With PBE0-D3(BJ)//ωB97X-D3(BJ), we obtain for the ionizing collision of an electron with a free SiCl2Br2 molecule producing SiClBr2 + Cl⁺ + 2e (remark: not checked against measurements) a thermochemical threshold at 0 K of 17.41 eV.

With B2GP-PLYP-D3(BJ)//ωB97X-D3(BJ), we obtain for the gas-phase ion-pair formation e⁻ + SiMe2(OSiMe3)2 → (CH3)3SiOSi(CH3)OSi(CH3)3⁺ + CH3⁻ + e⁻ (parent molecule: octamethyltrisiloxane) (remark: not checked against measurements) a thermochemical threshold at 0 K of 9.49 eV.

With CCSD(T)//ωB97X-D3(BJ), we obtain for the production of NH2⁻ plus MoF2 by dissociative attachment of a free electron to vapor-phase MoF2(NH2) (remark: not checked against measurements) a thermochemical threshold at 0 K of 3.05 eV.

Calculations on the gas-phase ion-pair formation e⁻ + IrCp(CO)(CNMe) → IrCp(CO)⁺ + CNMe⁻ (as loosely held pieces) + e⁻ (CNMe: methyl isocyanide) with r2SCAN-D4//ωB97X-D3(BJ) (remark: not checked against measurements) yield a thermochemical threshold at 0 K of 10.26 eV.